Simulation summary

According to r2SCAN+rVV10, a surface O atom (bonded to 2 Ga, and to Mo of the adsorbate; 1.9 Å below the adsorbate-free surface's top heavy atom) beside the adsorbed product of the step O-H* + MoO2Cl2 → O-MoO2Cl* + HCl on hydroxylated β-Ga2O3(010), with 5.8 terminal OH and 5.8 bridging OH per nm² (coverage 0.73 per nm²) (remark: the product may have lower forms) has a minimum bond distance r_min(O–Ga) of 1.86 Å, a d_max(O–Ga) of 1.98 Å and an oxygen–molybdenum bond distance to the adsorbate of 1.94 Å.